Simulation summary

Crystal; Space group; Case; Theory; Remark; Result; experiment
Ca₂AsI; R3̄m; -; HSE06; -; calculated band gap 2.2 eV; -
CsCl-type YPd; -; -; PBE; -; heat of formation -0.9 eV atom⁻¹; YPd (phase not stated): formation enthalpy -190 kJ/mol (298 K, high temperature calorimetry)
Si: the Si(001) surface with 1 B, 1 Cl and 2 Si added, structure 7a0290; -; -; our DFT code (PBEsol); -; energy relative to the initial configuration -0.20 eV; -
rock-salt AgBr; Fm-3m; -; r2SCAN; -; incompressibility 45 GPa; bulk modulus 40.6 GPa
Ca₂FeO₃Br; P4/nmm; -; r²SCAN+U+rVV10; -; net magnetization 0.0 μB per atom; -
AlGeTaN₄; P2₁/m; without spin polarization; r²SCAN+rVV10; -; heat of formation -1.0 eV atom⁻¹; -
CaPtZnSi2; I4mm; (101) surface; r2SCAN; -; specific surface energy 1.1 J m⁻²; -
KNa2VO4; I-42m; -; HSE06; -; calculated band gap 5.5 eV; -
CaSi2B2O8; Pnma; -; r2SCAN; -; "ρ 2.99 g/cc; energy above the lowest-energy combination of other phases -13 meV atom⁻¹; cohesive energy of the solid 6.57 eV atom⁻¹"; density 3 g/cm³ (danburite, 298 K, specific gravity)
Ge(111) covered with ⅓ ML each of As, CN and P; -; -; PBEsol; -; grafting energy E_graft 0.278 eV per site; -
YScCu₂; Fm3̄m; -; PBE; -; net magnetization 0.0 μB per atom; -
Li₂CdPb; F4̄3m; (111) face; r2SCAN; -; specific surface energy 0.5 J m⁻²; -
Cu overlayer formed on −2%-strained Pd(100) at T = 520 K and F = 100 ML s⁻¹; -; -; VASP (PBE); -; "barrier for diffusion down a step 0.490 eV; log₁₀ of the island number density in cm⁻² 12.78; share of the seed surface remaining bare after 1 ML of growth 1.64 %; fraction of atoms exchanged into the seed layer 0.1 %"; -
Zr in Al at 520 °C and +0.5 GPa; -; -; PBEsol energies in the five-frequency model; positive pressure is hydrostatic tension; Q (impurity diffusion) 1.88 eV; -
CuI grown at 225 °C (anion share 0.7) with Li at a doping level of 10^16 cm⁻³; -; -; HSE (33% exact exchange) defect energies in mass action; -; "log10 of the p-type carrier density in 1/cm³ 19.62; dopant supersaturation -0.428 eV"; -
20 nm Ga₂₀In₁₆N₃₆ film with Ba–O defect complexes; -; -; VASP (PBE+U); -; "defect energy level relative to the valence band maximum 0.5839 eV; electron capture barrier height 0.409 eV; log10(IQE) at J = 10 A cm⁻² 1.91 %"; -